We ran r2SCAN + SOC on C9H11ClN6O2 (space group P21) and found that its spin splitting ΔE_VB is 1 meV and its conduction band spin-splitting energy is 0.00 meV. We ran r2SCAN + SOC on Cl2 Cs2 H2 Sr1 (space group I4/mmm) and found that its spin splitting ΔE_VB is 0.00 meV, its VB spin-splitting coefficient α is 0.00 eV Å, its conduction band spin-splitting energy is 0.00 meV and its k-linear conduction-band spin-splitting coefficient is 0.00 eV Å. We ran r2SCAN + SOC on F5 K1 S1 (space group Cc) and found that its spin splitting ΔE_VB is 1 meV and its conduction band spin-splitting energy is 0.00 meV. We ran r2SCAN + SOC on H6 Ir1 Mg1 Tl1 (space group P312) and found that its spin splitting ΔE_VB is 140 meV, its VB spin-splitting coefficient α is 0.67 eV Å and its conduction band spin-splitting energy is 260 meV. We ran r2SCAN + SOC on Na3Sc3HfO8 (space group R-3m) and found that its spin splitting ΔE_VB is 0.00 meV, its VB spin-splitting coefficient α is 0.00 eV Å, its conduction band spin-splitting energy is 0.00 meV and its k-linear conduction-band spin-splitting coefficient is 0.00 eV Å. We ran r2SCAN + SOC on Ge-III and found that its spin splitting ΔE_VB is 15 meV and its conduction band spin-splitting energy is 2 meV. When KBi(SO4)Cl2 (space group P212121) is calculated with r2SCAN + SOC, the spin splitting ΔE_VB is 0.00 meV and the conduction band spin-splitting energy is 37 meV. We ran r2SCAN + SOC on C14H9Cl3N2 (space group P-1) and found that its spin splitting ΔE_VB is 0.00 meV, its VB spin-splitting coefficient α is 0.00 eV Å, its conduction band spin-splitting energy is 0.00 meV and its k-linear conduction-band spin-splitting coefficient is 0.00 eV Å. When Ba1 Cu2 S3 Se1 Sn1 (space group P1) is calculated with r2SCAN + SOC, the spin splitting ΔE_VB is 0.00 meV, the VB spin-splitting coefficient α is 0.13 eV Å, the conduction band spin-splitting energy is 0.00 meV and the k-linear conduction-band spin-splitting coefficient is 0.13 eV Å. We ran r2SCAN + SOC on As2 Ca1 Si1 (space group I-42d) and found that its spin splitting ΔE_VB is 0.00 meV, its VB spin-splitting coefficient α is 0.12 eV Å and its conduction band spin-splitting energy is 17 meV. When Br1 Fr2 H1 O1 (space group P21/m) is calculated with r2SCAN + SOC, the spin splitting ΔE_VB is 0.00 meV, the VB spin-splitting coefficient α is 0.00 eV Å, the conduction band spin-splitting energy is 0.00 meV and the k-linear conduction-band spin-splitting coefficient is 0.00 eV Å. When Pb8O3(B2O5)(BO3)2 (space group Aea2) is calculated with r2SCAN + SOC, the spin splitting ΔE_VB is 0.00 meV, the conduction band spin-splitting energy is 25 meV and the k-linear conduction-band spin-splitting coefficient is 0.26 eV Å. We ran r2SCAN + SOC on Br2 S1 Sc2 Se1 (space group Pmm2) and found that its spin splitting ΔE_VB is 0.00 meV, its VB spin-splitting coefficient α is 0.09 eV Å, its conduction band spin-splitting energy is 0.00 meV and its k-linear conduction-band spin-splitting coefficient is 0.05 eV Å. We ran r2SCAN + SOC on Hg1 Te1 (space group Pnma) and found that its spin splitting ΔE_VB is 0.00 meV, its VB spin-splitting coefficient α is 0.00 eV Å, its conduction band spin-splitting energy is 0.00 meV and its k-linear conduction-band spin-splitting coefficient is 0.00 eV Å. We ran r2SCAN + SOC on Ga2 S3 (space group P21/c) and found that its spin splitting ΔE_VB is 0.00 meV, its VB spin-splitting coefficient α is 0.00 eV Å, its conduction band spin-splitting energy is 0.00 meV and its k-linear conduction-band spin-splitting coefficient is 0.00 eV Å. When C1 Ca1 N2 (space group Pnma) is calculated with r2SCAN + SOC, the spin splitting ΔE_VB is 0.00 meV, the VB spin-splitting coefficient α is 0.00 eV Å, the conduction band spin-splitting energy is 0.00 meV and the k-linear conduction-band spin-splitting coefficient is 0.00 eV Å. When Ag2 F1 O3 P1 (space group C2/c) is calculated with r2SCAN + SOC, the spin splitting ΔE_VB is 0.00 meV, the VB spin-splitting coefficient α is 0.00 eV Å, the conduction band spin-splitting energy is 0.00 meV and the k-linear conduction-band spin-splitting coefficient is 0.00 eV Å. We ran r2SCAN + SOC on Ca2 Cl6 Na1 Rb1 (space group R3) and found that its spin splitting ΔE_VB is 44 meV, its VB spin-splitting coefficient α is 0.27 eV Å and its conduction band spin-splitting energy is 0.00 meV. We ran r2SCAN + SOC on C2 K1 O6 Rb3 (space group P-3m1) and found that its spin splitting ΔE_VB is 0.00 meV, its VB spin-splitting coefficient α is 0.00 eV Å, its conduction band spin-splitting energy is 0.00 meV and its k-linear conduction-band spin-splitting coefficient is 0.00 eV Å. We ran r2SCAN + SOC on Hg1 O4 W1 (space group C2/c) and found that its spin splitting ΔE_VB is 0.00 meV, its VB spin-splitting coefficient α is 0.00 eV Å, its conduction band spin-splitting energy is 0.00 meV and its k-linear conduction-band spin-splitting coefficient is 0.00 eV Å. We ran r2SCAN + SOC on Cs1 Cu1 S3 (space group C2/c) and found that its spin splitting ΔE_VB is 0.00 meV, its VB spin-splitting coefficient α is 0.00 eV Å, its conduction band spin-splitting energy is 0.00 meV and its k-linear conduction-band spin-splitting coefficient is 0.00 eV Å. When Na3 Np1 O6 (space group P21/c) is calculated with r2SCAN + SOC, the spin splitting ΔE_VB is 0.00 meV, the VB spin-splitting coefficient α is 0.00 eV Å, the conduction band spin-splitting energy is 0.00 meV and the k-linear conduction-band spin-splitting coefficient is 0.00 eV Å. When C4H10N14O3 (space group P-1) is calculated with r2SCAN + SOC, the spin splitting ΔE_VB is 0.00 meV, the VB spin-splitting coefficient α is 0.00 eV Å, the conduction band spin-splitting energy is 0.00 meV and the k-linear conduction-band spin-splitting coefficient is 0.00 eV Å. When RbBiP2S6 (space group P21) is calculated with r2SCAN + SOC, the spin splitting ΔE_VB is 0.00 meV, the VB spin-splitting coefficient α is 0.06 eV Å, the conduction band spin-splitting energy is 62 meV and the k-linear conduction-band spin-splitting coefficient is 0.27 eV Å. When C22H18F4I2N2S2 (space group P-1) is calculated with r2SCAN + SOC, the spin splitting ΔE_VB is 0.00 meV, the VB spin-splitting coefficient α is 0.00 eV Å, the conduction band spin-splitting energy is 0.00 meV and the k-linear conduction-band spin-splitting coefficient is 0.00 eV Å. We ran r2SCAN + SOC on Cl6 Co1 In1 (space group C2) and found that its spin splitting ΔE_VB is 4 meV and its conduction band spin-splitting energy is 0.00 meV. We ran r2SCAN + SOC on Li2PbHgF8 (space group C2/m) and found that its spin splitting ΔE_VB is 0.00 meV, its VB spin-splitting coefficient α is 0.00 eV Å, its conduction band spin-splitting energy is 0.00 meV and its k-linear conduction-band spin-splitting coefficient is 0.00 eV Å. When C6H6LiNO4 (space group P21/c) is calculated with r2SCAN + SOC, the spin splitting ΔE_VB is 0.00 meV, the VB spin-splitting coefficient α is 0.00 eV Å, the conduction band spin-splitting energy is 0.00 meV and the k-linear conduction-band spin-splitting coefficient is 0.00 eV Å. We ran r2SCAN + SOC on La1 Mg2 N4 Ta1 (space group Pmn21) and found that its spin splitting ΔE_VB is 0.00 meV, its VB spin-splitting coefficient α is 0.10 eV Å and its conduction band spin-splitting energy is 0.00 meV. We ran r2SCAN + SOC on RbYGeS4 (space group P21/m) and found that its spin splitting ΔE_VB is 0.00 meV, its VB spin-splitting coefficient α is 0.00 eV Å, its conduction band spin-splitting energy is 0.00 meV and its k-linear conduction-band spin-splitting coefficient is 0.00 eV Å. When Bi1 F1 Mg1 Sr1 (space group P4/nmm) is calculated with r2SCAN + SOC, the spin splitting ΔE_VB is 0.00 meV, the VB spin-splitting coefficient α is 0.00 eV Å, the conduction band spin-splitting energy is 0.00 meV and the k-linear conduction-band spin-splitting coefficient is 0.00 eV Å. When O8 Rb1 Sc1 Se2 (space group P-3) is calculated with r2SCAN + SOC, the spin splitting ΔE_VB is 0.00 meV, the VB spin-splitting coefficient α is 0.00 eV Å, the conduction band spin-splitting energy is 0.00 meV and the k-linear conduction-band spin-splitting coefficient is 0.00 eV Å.